At the r2SCAN+U level, Cr$_2$O$_5$P (space group C2/c) (T = 300 K) shows a lattice thermal conductivity within one 100 nm grain (a) of 6.9 W/(m K), a lattice thermal conductivity within one 100 nm grain (b) of 4.0 W/(m K) and a lattice thermal conductivity within one 100 nm grain (c) of 4.4 W/(m K).

According to r2SCAN, MnRhTiSe4 (space group Cm) (at 300 K) (remark: metallic, and in good metals electrons carry most of the heat; the lattice part leaves out scattering by electrons, so may be too high) has a lattice thermal conductivity within one 100 nm grain (a) of 0.94 W/(m K), a lattice thermal conductivity within one 100 nm grain (b) of 1.8 W/(m K) and a lattice thermal conductivity within one 100 nm grain (c) of 1.1 W/(m K).

At the r2SCAN level, ZnAu$_2$Mn (space group Fm$\bar{3}$m) shows a sizes of spin moments (with spin-orbit coupling, Mn) of 4.16 μB and a net spin moment (with spin-orbit coupling) of 4.27 μB per formula unit.

According to r2SCAN, MgSr$_3$Ge$_2$ (space group Ibam) (remark: without LO-TO splitting) has a highest zone-center phonon frequency of 234 cm-1.

According to r2SCAN, GaSm$_3$O$_6$ (space group Cmc2$_1$) (remark: 4f levels left out) has a switching barrier upper bound of 237 meV/atom, a polar well depth upper bound of 237 meV/atom, an ideal switching field upper bound of 178 MV/cm and a non-polar reference's energy above the crystal of 237 meV/atom.

According to r2SCAN and r2SCAN+rVV10, W$_2$SeS$_3$ (space group Pm) has an electronic permittivity of 11.0, an ionic permittivity of 0.05, a refractive index of 3.31, a birefringence of 1.302, a reflectance below the gap of 0.288 and an electronic polarisability of 20.7 Å³ per formula unit.

According to r2SCAN, Al$_2$InN$_3$ (space group Cmc2$_1$) (T = 600 K) has a lattice thermal conductivity of 24 W/(m K), an isotopically pure lattice thermal conductivity of 24 W/(m K), a lattice thermal conductivity in 100 nm grains of 9.6 W/(m K), a lattice thermal diffusivity of 7.8 mm²/s, an isochoric heat capacity of 3.10 MJ/(m³ K) and a heat capacity weighted anharmonic linewidth percent of frequency of 0.86.

At the HSE06 level, Nb$_3$TiLaBa$_4$O$_{15}$ (space group P3m1) shows an electronic permittivity of 4.59, a refractive index of 2.14, a birefringence of 0.131, a reflectance below the gap of 0.132 and an electronic polarisability of 43.3 Å³ per formula unit.